First-principles data

crystal & space group & method & density [g/cm³] & average nearest-neighbor distance [Å] & lattice parameter along the a axis [Å] & b [Å] & length of lattice vector c [Å] & average distance d$_{avg}$ from Ru to the 12 nearest atoms [Å] \\
\hline
MnCo2Ru3 & Amm2 & GGA-PBEsol & 11.23 & 2.503 & 4.049 & 2.602 & 13.36 & 2.556 \\